Simulation summary

PBEsol run on FeCo5Al6 (Cmmm), (010) surface, 18.0 Å film finished: surface energy γ = 2.59 J/m2